{"compound": "La4Sb3O4", "space_group": "Amm2", "system": "(102) facet", "method": "r2SCAN+rVV10", "surface energy γ [J/m^2]": 0.87}